crystal	space group	system	theory	result
Cd2ZnCaF8	#71	-	DFT (PBEsol)	calculated energy gap 3.35 eV
BaMgTe2O7	Ama2	+3% uniaxial strain along [100], other dimensions held	HSE06@PBE	calculated minimum vertical band gap 3.629 eV